Computed values

compound, case, functional, density of states within about 0.2 eV of the Fermi level [states/eV per atom], energy relative to the unstrained cell [meV/atom], "mean in-plane stress, positive in tension [GPa]"
alpha-elemental gallium, -3.6% biaxial strain parallel to (001), RPBE, 0.248, 15.10, -3.339